DFT results

HgMg2Se3 (space group P-3m1) by PET-OMat-S (machine-learned potential) → formation energy -0.78 eV/atom